DFT results

a free-standing (0001) film of 6 cation layers cut from wurtzite (P63mc) AlN, 2×2 cell, with 4 × (F⁻ added on the positive face and H⁺ added on the negative face) per 33 Å² cell
functional: r2SCAN+rVV10
remark: not checked against measurements; includes the effect of the field from its faces' net charge
excess normal force per unit width per face along the 6.20 Å cell edge (positive in tension): 4.24 N/m
excess stress per surface transverse to the 6.20 Å cell edge (positive values tensile): 4.25 N/m
magnitude of the excess shear force per unit length per face along the 6.20 Å cell edge: 0.04 N/m